First-principles data

We ran r2SCAN meta-GGA on an As atom occupying a Ge lattice site in GeLa$_4$Te$_3$ [Cmmm] (1 in 4) and found that its unit-cell edge length a is 9.184 Å, its lattice parameter b is 12.90 Å, its lattice parameter c is 4.529 Å, its average distance from the impurity site to the 6 nearest atoms is 3.087 Å and its change in average atomic volume is -0.331 %.
When TaMn2Ge [Fm-3m] is calculated with r2SCAN meta-GGA, the unit-cell edge length a is 6.141 Å, the ρ is 10.42 g/cm3, the mean nearest-neighbour distance is 2.659 Å and the shortest interatomic distance is 2.659 Å.
When Al$_4$Ga$_{12}$P$_4$Sb$_{11}$Si [Imm2] is calculated with r2SCAN meta-GGA, the unit-cell edge length a is 8.401 Å, the lattice parameter b is 16.69 Å and the lattice parameter c is 11.92 Å.
Experimentally, AlCo2Mn (Fm-3m) has a = 5.749 Å (Heusler). We ran GGA-PBEsol on L21 AlCo$_2$Mn and found that its unit-cell edge length a is 5.625 Å.